clean Si(001)-2×1, strained by +3.0% in its plane, neutral C atom on Si's site, 2.51 nm² cell by r2SCAN+rVV10 (remark: a bare dimer is flat rather than buckled in some state; on this stretched face a flat dimer may be lower) → Hirshfeld charge of the C atom (in the top atomic layer) -0.30 e, Hirshfeld charge of the C atom (in the second atomic layer) -0.27 e, Hirshfeld charge of the C atom (in the third atomic layer (between the dimer rows)) -0.25 e, Hirshfeld charge of the C atom (in the third atomic layer (under a dimer row)) -0.27 e, Hirshfeld charge of the C atom (in the fourth atomic layer (between the dimer rows)) -0.25 e, Hirshfeld charge of the C atom (in the fourth atomic layer (under a dimer row)) -0.28 e
amorphous In-Ga-Zn oxide (In:Ga:Zn = 1:1:2), O atom (bonded to 1 Ga and 3 Zn; 2.93 Å from the defect) at an O vacancy holding one H (charge +1; as H on metal; the missing O was bonded to 1 Ga and 3 Zn; nearest metals Zn at 1.8 Å, Zn at 1.8 Å, Zn at 2.2 Å, Ga at 2.7 Å and Zn at 3.3 Å) by LAK on r2SCAN geometries (remark: such values missed their lab check; a learned potential made the glass) → NQCC C_Q for ¹⁷O -2.12 MHz
Al(EtCp)(CH3)2 adsorbed on Al-terminated Ni2Al3(10-11) by rev-vdW-DF2 (remark: an adsorbate's ring lies on the surface, and has nearly left its metal) → nearest-neighbour distance from adsorbate Al to surface Al 2.67 Å, d(C_ads–Al_surf), shortest 2.07 Å, longest intra-adsorbate Al-C bond length 2.37 Å, length of the longest C-C bond within the adsorbed species 1.57 Å
dehydroxylated α-quartz SiO₂(0001) with siloxane bridges, etch step (*O)SiF3 + HF(g) → *OH + SiF4(g) (HF breaking the last Si-O back bond; once the site has reacted with 3 HF), cell area 1.44 nm² by rev-vdW-DF2//r2SCAN+rVV10 (remark: not checked against measurements) → energy change on adsorption of the intact reactant (negative if bound) -0.23 eV, ΔE_rxn with reactants and products at infinite separation -0.25 eV, energy of the separated products relative to the separated reactants for the best site found -0.31 eV, relative energy of the adsorbed product state (separated reactants = 0) -0.48 eV, desorption energy of the gas-phase product 0.24 eV
reaction Ru(C2H5)Cp(CO)2* → Ru(C2H5)(CO)2* + (Cp)* on Ru(10-15) precovered with 4.1 C2H5 per nm², supercell area of 1.69 nm² by harmonic transition-state theory on r2SCAN+rVV10//rev-vdW-DF2 (remark: the same calculation in rev-vdW-DF2 missed its lab check on clean surfaces' barriers; the barrier may be far too high, as the path may not begin at the reactant's lowest pose; the saddle has no imaginary mode on a rigid slab; any barrier to entering the layer is left out; DFT didn't follow the whole path; may be too fast, as any rise to the separated fragments isn't counted) → log10 of the probability of reaction per impinging gas molecule at 300 °C, provided the layer does not block it 0.0
Ta₅N₆ [P6₃/mcm], H interstitial, hydrogen in its most stable position, adjacent to 1 N, with off-site displacement of host N by DFT-r2SCAN (remark: the real crystal is probably full of vacancies, unlike this ideal one) → nearest H–N separation 1.02 Å, H offset from the closest perfect-lattice N position (a vacancy) 1.72 Å
ordered Hf₀.₅Zr₀.₅O₂ [Pc], Ti-C pair (Ti_Hf–C_O), polar orthorhombic phase, Hf and Zr in alternate (001) planes, charge -1, spin 1/2, on the O site with 2 Hf and 1 Zr at a mean 2.11 Å, about C1 symmetry, nucleus: C with 1 Ti at 1.90 Å, 1 Hf at 2.25 Å and 1 Zr at 2.27 Å, part of the defect and with the most spin by DFT-HSE06 (remark: this charge is never the stable one) → ¹³C isotropic hyperfine parameter a_iso 36.3 MHz, ¹³C anisotropic hyperfine parameter b (A∥ = a + 2b) 52.3 MHz, local spin population from Voronoi analysis 0.677 electrons, s-projected spin magnetization within the atom's PAW sphere 0.016 electrons, p-orbital spin population in the atom's PAW sphere 0.315 electrons
YF₃(010) surface with one added formula unit of YF₃, reaction Y(acac)* + F* + Sn(acac)2(g) → Y(acac)2* + SnF(acac)(g) at the added Y atom (originally bonded to 6 F), 1.66 nm² supercell by RPBE//r2SCAN+rVV10 (remark: not checked against measurements) → reaction energy of the ligand's uptake 0.82 eV
rearranged form of amorphous HfO2 with F, then modified (O replaced by 2 F: 5.0 per nm²), recoil ejection of HfF5 from the surface, kick along the outward normal to the group HfF5 as a whole with ligands that it shared with its neighbours, which has 2 Hf-F and 4 F-Hf bonds to the surface and whose Hf lies 1.82 Å below the highest atom, 1.19 nm² cell at 0 K by DFT-r2SCAN (remark: a learned potential made the glass) → pre-recoil average Bader net charge of the hafnium atoms bonded to it 2.74 e
Ir₃Ta [Pm-3m], cleavage along the (111) plane, L12, cleavage-plane spacing 2.25 Å, symmetric Ir/Ta mixed termination by RPBE on rescaled r2SCAN geometries (remark: not checked against measurements) → relaxed work of separation W_sep in the 1×1 surface cell (both surfaces combined) 4.94 J m⁻², unrelaxed cleavage energy (total for both faces) 5.17 J m⁻², peak cohesive stress in unrelaxed cleavage, approximated by the stress at r2SCAN's peak-stress opening 39.5 GPa
the reaction BF* + H* → HF* + B* on Rh(100) by harmonic transition-state theory on r2SCAN+rVV10//rev-vdW-DF2 (remark: the same calculation in rev-vdW-DF2 missed its lab check on barriers) → 200 °C forward rate constant per site at unit coverages, log10(k/s⁻¹) -9.6, 300 °C forward rate constant per site at unit coverages, log10(k/s⁻¹) -5.7, 400 °C forward rate constant per site at unit coverages, log10(k/s⁻¹) -2.9, 300 °C reverse rate constant per site at unit coverages, log10(k/s⁻¹) 5.8
an extra Zn atom in amorphous Nb2O5, charge +2, mean over cells by DD-PBE0 on r2SCAN geometries (remark: not checked against measurements; a learned potential made the glass) → overall barrier to travel 10 Å from the most stable position 1.11 eV